Computed values

Formula; Symmetry; Case; Theory; Average distance from Te to its 6 nearest neighbors [Å]; Average distance from Se to its 6 nearest neighbors [Å]
Pb3CdTe2Se2; Cm, monoclinic; 1/1 SL; DFT-r2SCAN; 3.191; 3.059